At the HSE06 + spin-orbit coupling level, the In0.5625Ga0.4375As0.25P0.75–InP heterointerface, (001) orientation, at the in-plane lattice constant of InP shows a conduction band lineup (InP measured from In0.5625Ga0.4375As0.25P0.75) of -0.0274 eV, a valence band lineup (In0.5625Ga0.4375As0.25P0.75 measured from InP) of 0.234 eV, a computed E_g(In0.5625Ga0.4375As0.25P0.75) of 1.18 eV and a computed E_g(InP) of 1.38 eV. At the r2SCAN+rVV10 level, the Sb2O3(100)–Au(001) interface (remark: this method failed a lab check: a work of adhesion's change between two substrates) shows a work of separation W_sep of 0.560 J m⁻², an adhesion work (no more than twice the surface energy of the metal) of 0.559 J m⁻² and a Young–Dupré contact angle of 127 deg.